Simulation summary

## Si$_{2}$H$_{6}$* dissociating into SiH$_{3}$SiH$_{2}$* and H* on Ni/Si-terminated NiSi (111) precovered with 1.9 1-dimethylamino-2-propoxide per square nanometre, 1.54 nm² cell, dmap: 1-dimethylamino-2-propoxide
harmonic transition-state theory on optB88-vdW//rev-vdW-DF2 results
remark: the same calculation in rev-vdW-DF2 missed its lab check on clean surfaces' barriers; the layer has a lower arrangement that the search missed; the surface itself rearranges
log10 γ (reaction probability per gas-phase collision with the surface, no blocking by the layer, 300 °C): -1.2

## reaction MoHCp(CO)3* → MoH(CO)3* + (Cp)* on Mo(110) precovered with 1.7 (Cp) per nm², periodic surface cell of 1.75 square nanometres
harmonic transition-state theory on r2SCAN+rVV10//rev-vdW-DF2 results
remark: the same calculation in rev-vdW-DF2 missed its lab check on clean surfaces' barriers; only an estimate, as no saddle converged; may be too fast, as any rise to the separated fragments isn't counted
log10 γ (reaction probability per gas-phase collision with the surface, no blocking by the layer, 300 °C): 0.0

## reaction IrCp(CO)2* → IrCp(CO)* + CO* on Ir(111) precovered with 1.9 (Cp) per nm², periodic surface cell of 1.61 square nanometres
harmonic transition-state theory on r2SCAN+rVV10//rev-vdW-DF2 results
remark: the same calculation in rev-vdW-DF2 missed its lab check on clean surfaces' barriers; the layer has a lower arrangement that the search missed; may be too fast, as any rise to the separated fragments isn't counted
log10 γ (reaction probability per gas-phase collision with the surface, no blocking by the layer, 300 °C): 0.0

## the reaction HCOOH* → CHOH* + O* on Ru(0001) precovered with 5.9 O per nm², 1.02 nm² cell
harmonic transition-state theory on optB88-vdW//rev-vdW-DF2 results
remark: the same calculation in rev-vdW-DF2 missed its lab check on clean surfaces' barriers; the barrier may be too high, as the path starts above the reactants' lowest state; any barrier to entering the layer is left out
log10 γ (reaction probability per gas-phase collision with the surface, no blocking by the layer, 300 °C): -6.4

## elementary step H$_{2}$O$_{2}$* → OOH* + H* on PF$_{3}$-covered Rh(111) with 3.0 preadsorbed PF$_{3}$ per nm², periodic surface cell of 1.01 square nanometres
harmonic transition-state theory on RPBE//rev-vdW-DF2 results
remark: any barrier to entering the layer is left out; only an estimate, as no saddle converged; further bonds break past the saddle
log10 γ (reaction probability per gas-phase collision with the surface, no blocking by the layer, 300 °C): -8.4

## decomposition of surface-bound SiH$_{3}$N(CH$_{3}$)$_{2}$ to surface-bound SiH$_{2}$N(CH$_{3}$)$_{2}$ and H on Si-terminated IrSi(011) (b < a < c) bearing an Ir precoverage of 19.1 per nm², periodic surface cell of 1.57 square nanometres
harmonic transition-state theory on RPBE//rev-vdW-DF2 results
remark: the saddle is mainly another motion than the bond's breaking; may be too fast, as any rise to the separated fragments isn't counted
log10 of the reaction probability per gas-surface collision at 300 °C: -2.4

## reaction CoCp(CO)2* → CoCp(CO)* + CO* on Co/Si-terminated CoSi(100) precovered with 20.5 Co per nm², periodic surface cell of 1.56 square nanometres
harmonic transition-state theory on RPBE//rev-vdW-DF2 results
remark: may include the slab's own magnetism; no saddle was found on the path; may be too fast, as any rise to the separated fragments isn't counted
log10 of the reaction probability per gas-surface collision at 300 °C: 0.0

## elementary step SiCl$_{4}$* → SiCl$_{3}$* + Cl* on the Si termination of tetragonal MoSi$_{2}$(112) at 5.6 nm⁻² I precoverage, periodic surface cell of 1.24 square nanometres
harmonic transition-state theory on optB88-vdW//rev-vdW-DF2 results
remark: the same calculation in rev-vdW-DF2 missed its lab check on clean surfaces' barriers; the barrier may be too high, as the path starts above the reactants' lowest state; the surface itself rearranges; the layer rearranges into a higher form than its reference, and a lower one may exist; the search may have missed a lower arrangement of the layer; may be too fast, as any rise to the separated fragments isn't counted
log10 γ (reaction probability per gas-phase collision with the surface, no blocking by the layer, 300 °C): -19.3

## Al(CH$_{3}$CH(CH$_{2}$)CH$_{3}$)2(Me-amd)* → Al(CH$_{3}$CH(CH$_{2}$)CH$_{3}$)(Me-amd)* + CH$_{3}$CH(CH$_{2}$)CH$_{3}$* on the Al/Sc-terminated Al$_{3}$Sc(111) surface, Me-amd: N,N'-dimethylacetamidinate
harmonic transition-state theory on rev-vdW-DF2 results
remark: this method missed its lab check on barriers
log10 of the reaction probability per gas-surface collision at 300 °C: -0.8

## the reaction AlI3* → AlI2* + I* on Al-terminated θ-CuAl2(001) precovered with 3.8 (Cp) per nm², 1.83 nm² cell
harmonic transition-state theory on r2SCAN+rVV10//rev-vdW-DF2 results
remark: the same calculation in rev-vdW-DF2 missed its lab check on clean surfaces' barriers; the search may have missed a lower arrangement of the layer; no saddle, and the path may rise further; may be too fast, as any rise to the separated fragments isn't counted
log10 γ (reaction probability per gas-phase collision with the surface, no blocking by the layer, 300 °C): -9.3

## the reaction TiCpCl3* → Ti(cyclo[CCHCHCHCH])Cl3* + H* on Si-terminated C54-TiSi2(111) precovered with 13.9 H per nm², 1.36 nm² cell
harmonic transition-state theory on RPBE//rev-vdW-DF2 results
remark: the surface itself rearranges; the layer rearranges into a higher form than its reference, and a lower one may exist; may include a further rebuilding of the surface; no saddle was found on the path; may be too fast, as any rise to the separated fragments isn't counted
log10 γ (reaction probability per gas-phase collision with the surface, no blocking by the layer, 300 °C): -22.9

## the reaction Si2Cl6* → 2 SiCl3* on Si-terminated PtSi(011) (axes b < a < c) precovered with 3.8 CH3 per nm², 1.58 nm² cell
harmonic transition-state theory on RPBE//rev-vdW-DF2 results
remark: the path may rise further; only an estimate, as no saddle converged; may be too fast, as any rise to the separated fragments isn't counted; further bonds break past the saddle
log10 γ (reaction probability per gas-phase collision with the surface, no blocking by the layer, 300 °C): -19.7

## elementary step SiH$_{2}$I$_{2}$* → SiH$_{2}$I* + I* on the Si termination of tetragonal WSi$_{2}$(112) at 8.0 nm⁻² Cl precoverage, periodic surface cell of 1.24 square nanometres
harmonic transition-state theory on rev-vdW-DF2 results
remark: this method missed its lab check on clean surfaces' barriers; the layer has a lower arrangement that the search missed; the surface itself rearranges; counts from the reactant's rearranged layer; the top may be too high, as its layer is in a higher form than the reactant's; may include a further rebuilding of the surface; no saddle, and the path may rise further
log10 γ (reaction probability per gas-phase collision with the surface, no blocking by the layer, 300 °C): -23.2

## dissociation of adsorbed Ti(CH$_{3}$)Cl$_{3}$ into adsorbed TiCl$_{3}$ and CH$_{3}$ on the Al-terminated Al$_{3}$Ti(110) surface precovered with 17.1 aluminum atoms per nm², periodic surface cell of 1.4 square nanometres
harmonic transition-state theory on RPBE//rev-vdW-DF2 results
remark: the path may rise further; only an estimate, as no saddle converged; may be too fast, as any rise to the separated fragments isn't counted
log10 of the reaction probability per gas-surface collision at 300 °C: -8.6